First-principles data

r2SCAN+rVV10 predicts that the band of the antisymmetric deformation of CH3 bonded to N (4 modes per cell) at the reacting site after the step SiMe3* → SiMe2* + Me* (earlier: SiMe3(NMe2) dissociates at its bond to NMe2) on Al(111) with no preadsorbed species (1.1 nm² cell) (remark: such values missed their lab check in r2SCAN+rVV10; the product may have lower forms) has an intensity-weighted centroid of the harmonic frequencies of 1481 cm^-1 and an ω_harm (D in place of H) of 1069 cm^-1. DFT (PBEsol) gives the band of the antisymmetric C-H stretch of CH3 bonded to O (2 modes per cell) at the reacting site after the step MeOH → OMe* + H* (MeOH dissociates at a bond to H) on Ru(0001), with a quarter layer of O in hcp hollows (2×2) (1.0 nm² cell) (remark: such values missed their lab check in r2SCAN+rVV10; the product may have lower forms) an intensity-weighted centroid of the harmonic frequencies of 3034 cm^-1. RPBE at r2SCAN's lattice predicts that Ta substituting for Hf next to a H interstitial in o-hafnium oxide (Pca21) (charge 0, C1 symmetry, local vibrational mode: the highest of 3, mainly a stretch of Ta-H) has a harm. freq. of 1789 cm^-1. DFT (PBEsol) predicts that the band of the C-C stretch of CH2 bonded to C and Si (mixed with the rock of CH3 bonded to C; the higher in wavenumber of 2 such; one mode per cell) at the reacting site after the step O-H* + Si(nPr)Cl3 → O-Si(nPr)Cl2* + HCl on hydroxylated α-Al2O3(0001), with 15.3 bridging OH per nm² (1.4 nm² cell) (remark: such values missed their lab check in r2SCAN+rVV10; the product may have lower forms) has a harm. freq. of 1071 cm^-1. rev-vdW-DF2 gives the band of the wag of CH2 bonded to C and N (mixed with the umbrella of CH3 bonded to C; 4 modes per cell) at the reacting site after the step Hf(NEtMe)4 → Hf(NEtMe)3* + NEtMe* on p(2×2) buckled-dimer reconstruction of clean Ge(100) (1.3 nm² cell) (remark: the product may have lower forms) an intensity-weighted centroid of the harmonic frequencies of 1335 cm^-1. HSE06 at r2SCAN's lattice gives Si substituting for Y next to a H interstitial in bixbyite yttrium oxide (charge +2, C1 symmetry, local vibrational mode: the 2nd highest of 7, a bend or wag of H across its bond to O) a harm. freq. of 981 cm^-1. DFT (PBEsol) gives the band of the symmetric Al-C stretch of CH3 bonded to Al (mixed with the rock of CH3 bonded to Al; the higher in wavenumber of 2 such; one mode per cell) at the reacting site after the step O-SiMe3* + Al2Me6 → O-Al2Me5* + SiMe4 (earlier: SiMe3(NMe2) binds at O-H and loses NMe2 as HNMe2) on α-cristobalite SiO2(101) with 4.9 single silanols per nm² (1.6 nm² cell) (remark: such values missed their lab check in r2SCAN+rVV10; the product may have lower forms) a harm. freq. of 577 cm^-1. r2SCAN+rVV10 predicts that the band of the symmetric B-Cl stretch of Cl bonded to B (mixed with the motion of the slab's own bonds; Si-B stretch of B bonded to two Cl and Si; the lower in wavenumber of 2 such; one mode per cell) at the reacting site after the step BCl3(g) → BCl2* + Cl* (at two bonded surface atoms (bare Si and bare Si)) on otherwise H-covered Si(110) (1.3 nm² cell) (remark: the product may have lower forms; less sure, as it couples to atoms that were held) has a harm. freq. of 434 cm^-1 and an ω_harm (D in place of H) of 434 cm^-1. RPBE at r2SCAN's lattice gives Sn substituting for Ga next to a F interstitial in wurtzite gallium nitride (P63mc) (charge 0, Cs symmetry, local vibrational mode: the 2nd highest of 6, mostly of atoms other than the defect's F) a harm. freq. of 786 cm^-1. DFT (r2SCAN) predicts that O on As's site next to a vacancy of Ga in zinc-blende GaAs (F-43m) (charge -2, C3v symmetry, local vibrational mode: the only one, 2-fold degenerate) (remark: the cell may be too small) has a harm. freq. of 403 cm^-1, a harmonic vibrational frequency (64-site supercell, single k-point) of 406 cm^-1 and an ω_harm (¹⁶O→¹⁸O at defect O) of 382 cm^-1. RPBE at r2SCAN's lattice gives F substituting for C next to an O interstitial in 4H-silicon carbide (P63mc) (4H polytype, charge 0, Cs symmetry, local vibrational mode: the only one, an asymmetric Si-O-Si stretch) (remark: may lie within the host's longitudinal optical band) a harmonic vibrational frequency (96-site supercell, single k-point) of 985 cm^-1. DFT (PBEsol) gives the band of the C-H stretch of CH3 bonded to two Mo and Pt (the 2nd highest in wavenumber of 3 such; one mode per cell) at the reacting site after the step Pt(MeCp)Me3 → Pt(MeCp)Me2* + Me* on Mo(110) with no preadsorbed species (1.1 nm² cell) (remark: such values missed their lab check in r2SCAN+rVV10; other bonds also changed, which the equation doesn't show; the product may have lower forms) a harm. freq. of 2697 cm^-1. DFT (PBEsol) predicts that N substituting for Se next to Ta substituting for W in 2H-tungsten diselenide (P63/mmc) (2H polytype, at the measured lattice, charge 0, Cs symmetry, local vibrational mode: the 2nd highest of 4) has a harm. freq. of 583 cm^-1. DFT (r2SCAN) gives the Zn vacancy next to a H interstitial in sphalerite zinc selenide (charge -1, C3v symmetry, local vibrational mode: the 2nd highest of 2, a bend or wag of H across its bond to Se, 2-fold degenerate) a harm. freq. of 488 cm^-1, a harmonic vibrational frequency (64-site supercell, single k-point) of 510 cm^-1 and a harmonic LVM frequency ω after D-for-H substitution at the defect of 352 cm^-1. DFT (PBEsol) predicts that N substituting for S in 2H-molybdenum disulfide (P63/mmc) (2H polytype, at the measured lattice, charge -1, C3v symmetry, local vibrational mode: the 3rd highest of 3, mostly of atoms other than the defect's N, in a phonon gap) (remark: its lab check passed, but had no case like this) has a harm. freq. of 254 cm^-1. PBEsol at r2SCAN's lattice gives Si substituting for Zr next to Sr substituting for Zr in m-zirconia (charge -2, C1 symmetry, local vibrational mode: the highest of 3, mainly a stretch of O-Si) (remark: its lab check passed, but had no case like this; the structure may be metastable in r2SCAN) a harm. freq. of 955 cm^-1.